Calculated properties

[ωB97X-D3(BJ)] the transition state of the gas-phase reaction Al(CH3)3 + HOSiH2OSiH2OH → Al(OSiH2OSiH2OH)(CH3)2 + CH4, singlet path; path: proton relay through the neighboring OH; second reactant: a molecular model of a pair of neighbouring silanols; surface modeled: silica: d(Al–C) of the breaking bond = 1.97 Å, Mayer bond order of the breaking Al–C bond = 1.04, H-O distance (shorter breaking bond) = 0.96 Å, H-O Mayer bond order (shorter breaking bond) = 0.90, H-O distance (longer breaking bond) = 1.15 Å, H-O Mayer bond order (longer breaking bond) = 0.47
[ωB97X-D3(BJ)] reactant complex of the gas-phase ligand exchange AlH(CH3)2 + AlH3 → AlH2(CH3) + AlH2(CH3), total electron spin 0: distance between the Al and C atoms that become bonded in the reaction = 3.85 Å, Mayer bond index of the Al-C bond that the reaction creates = 0.00